r²SCAN molecular dynamics gives the recoil ejection of SiH from the surface of Si(110), with one H on each top Si atom (kick along the outward normal to the group SiH as a whole, which has 3 Si-Si bonds to the surface and whose Si lies 1.22 Å below the highest atom, 1.25 nm² cell at 0 K, one trajectory after a recoil of 10.53 eV) a net restoring force F acting on the recoiling SiH at 76.14 fs of 0.36 eV/Å and a net restoring force F acting on the recoiling SiH at 98.74 fs of 0.59 eV/Å.